MgZn$_{5}$SSe$_{5}$ (Pm)
functional: PBEsol
hole eff. mass (directional harmonic avg.): 0.273 mₑ

Al$_{2}$O$_{3}$(001) slab (P2$_{1}$/c), film thickness 10.1 Å
functional: LDA
remark: doubtful: it includes the strain energy of another functional's geometry
E$_{surf}$: 1.7 J m⁻²
observed: Al2O3 (phase not stated): mean surface energy 0.905 J/m² (polycrystal)

TaN(110) slab (I4$_{1}$md), film thickness 17.4 Å
functional: r2SCAN
ionisation energy: 3.1 eV

Hf$_{2}$Sb(001) slab (I4/mmm), film thickness 9.4 Å
functional: PBEsol
average DOS within approximately ±0.2 eV of the Fermi level: 1.427 states/eV per atom

Ta$_{3}$Mo (I4/mmm), V$_\text{Ta}^{×}$ defect (site 2 of 3), cell size N$_{atoms}$ = 32
functional: TM
average DOS within approximately ±0.4 eV of the Fermi level: 1.102 states/eV per atom

Zr$_{2}$AuAg (I4/mmm)
functional: PBEsol
remark: without LO-TO splitting
highest phonon wavenumber at q = 0 (without LO–TO splitting): 211 cm⁻¹

Sc2Zr3Co2 (P-1)
functional: LDA
theoretical band gap: 0.0 eV

ZrTiAg, (101) film, about 10 Å thick, with Li for the outermost Ag
functional: BEEF-vdW
net magnetic moment μ: 0.1 μ_B/atom

Pb2FeTaO6 (Amm2), neutral O vacancy (next to 2 Ta), 30-atom cell, from the pure elements
functional: r2SCAN
remark: not the ground state
formation energy E$_{f}$: 5.0 eV

Hf$_{4}$GeSi(101) slab (P4/mcc), film thickness 4.1 Å
functional: PET-OMat-S (machine-learned potential)
E$_{surf}$: 1.9 J m⁻²

Nb$_{5}$Si$_{3}$ (Fmmm), Mg$_\text{Si}$ defect (9-fold site), substituted fraction x = 1/12
functional: HSE12s
average DOS within approximately ±0.4 eV of the Fermi level: 0.280 states/eV per atom

Y$_{2}$IrSi$_{2}$ (C2/m), Zn$_\text{Si}$ defect (next to 1 Ir, 1 Si and 7 Y), substituted fraction x = 1/12
functional: PBEsol
energy of substitution: 1.2 eV